Computed values

Calculations on a freestanding sheet of Sn2CO2 (strained +1.5% along both in-plane axes) with PBEsol yield an E_vac − E_VBM of 7.1 eV.

Calculations on a freestanding sheet of yttrium(III) sulfide (Y2S3) (cell parameters taken from Y2Se3) with PBE yield an EA of 4.3 eV.